DFT results

W-doped InGaZnO4 (R3m, 25% of In sites substituted, 3.1×10²¹ cm⁻³), crystal with Ga and Zn in separate layers, periodic array of neutral dopants, at the undoped r2SCAN lattice, site symmetry 3m by DFT (r2SCAN) (remark: not checked against measurements) → mean nearest-neighbor distance of W 2.121 Å, shortest nearest-neighbor distance of W 2.119 Å, longest nearest-neighbor distance of W 2.122 Å, displacement of W from the lattice site 0.02 Å, magnetic moment per dopant 2.79 μB, mean nearest-neighbor distance of the replaced atom in the undoped host 2.188 Å